At the r2SCAN+D3(BJ) level, a neutral Ga vacancy (V_Ga) (site 5 of 5) in InGa5P3As3 in P3m1 (36-atom simulation cell, with respect to the elemental phases) (remark: doubtful) shows a defect formation enthalpy ΔHf of 3.80 eV.
According to DFT-r2SCAN, a neutral Cu vacancy (V_Cu) in InCuGa2O4 in C2/m (32-atom simulation cell, with respect to the elemental phases) has a defect formation enthalpy ΔHf of 0.37 eV.
According to rVV10, a neutral S vacancy (V_S) (site 5 of 6) in ordered Hf0.75Zr0.25S1.5Se0.5 in P3m1 (36-atom simulation cell, with respect to the elemental phases) has a defect formation enthalpy ΔHf of 4.18 eV.
At the DFT-HSE06 level, a neutral Se vacancy (6-fold site) in a sheet of Mg2Al2S2Se3 (36-atom cell, from the pure elements) (remark: doubtful: it includes the strain energy of another functional's geometry) shows a defect formation enthalpy ΔHf of 4.25 eV.
At the r2SCAN+SOC level, a neutral Pt vacancy (V_Pt) (5-fold site) in Ca2RuPt3Si4 in P-4m2 (30-atom simulation cell, with respect to the elemental phases) (remark: doubtful: it includes the strain energy of another functional's geometry) shows a defect formation enthalpy ΔHf of 3.04 eV.
According to DFT-PBEsol, a neutral C vacancy (Vac_C) in V3SiC in Pnma (40-atom simulation cell, with respect to the elemental phases) has a defect formation enthalpy ΔHf of 2.06 eV.
According to DFT-r2SCAN, a neutral Cs vacancy (V_Cs) in CsLaSTe in R3m (28-atom simulation cell, with respect to the elemental phases) has a defect formation enthalpy ΔHf of 3.09 eV.
At the MS0 level, a neutral Nb vacancy (V_Nb) in NbPtGe in P-6m2 (36-atom simulation cell, with respect to the elemental phases) (remark: doubtful: it includes the strain energy of another functional's geometry) shows a defect formation enthalpy ΔHf of 0.71 eV.
According to DFT (LDA), a neutral vanadium vacancy (Vac_V) in HfV2P in Cmcm (24-atom simulation cell, with respect to the elemental phases) (remark: doubtful: it includes the strain energy of another functional's geometry) has a defect formation enthalpy ΔHf of 3.08 eV.
According to AM05, a neutral Ge vacancy (V_Ge) (site 3 of 3) in ordered Si0.5Ge0.5 in C2 (30-atom supercell, Ge-rich conditions) (remark: doubtful: it includes the strain energy of another functional's geometry) has a defect formation enthalpy ΔHf of 3.05 eV.
According to DFT-HSE06, a neutral Ge vacancy (6-fold site) in ZrTiGe2O8 in Cm (36-atom cell, from the pure elements) (remark: doubtful: it includes the strain energy of another functional's geometry) has a defect formation enthalpy ΔHf of 12.51 eV.
At the WC level, a neutral Li interstitial in Ge2Si in P-3m1 (24-atom cell, Ge-rich) (remark: doubtful: it includes the strain energy of another functional's geometry) shows a defect formation enthalpy ΔHf of 0.16 eV.
At the rVV10 level, a neutral Se vacancy (V_Se) (site 2 of 2) in ZrSe2Br2 in C2/m (30-atom simulation cell, with respect to the elemental phases) shows a defect formation enthalpy ΔHf of 0.30 eV.
According to SOGGA, a neutral Nb vacancy in Nb4ZnSi in P4/mcc (24-atom cell, from the pure elements) (remark: doubtful: it includes the strain energy of another functional's geometry) has a defect formation enthalpy ΔHf of 3.74 eV.
At the DFT-PBEsol level, a neutral Te vacancy (V_Te) in Y2Ni2Te in P-6m2 (35-atom simulation cell, with respect to the elemental phases) shows a defect formation enthalpy ΔHf of 3.17 eV.
According to PET-OMAD-S (machine-learned potential), a neutral As vacancy (V_As) in Ca2AlGeAs in P-1 (30-atom simulation cell, with respect to the elemental phases) has a defect formation enthalpy ΔHf of 2.66 eV.